Ge2SiO6 (P312) | HSE06 | computed smallest valence-to-conduction band separation at the same k-point: 4.12 eV
LiPbTb3Te3 (Pm-3m, cubic) | r2SCAN (remark: 4f moments left out) | total magnetic moment per atom: 0.00 μ_B/atom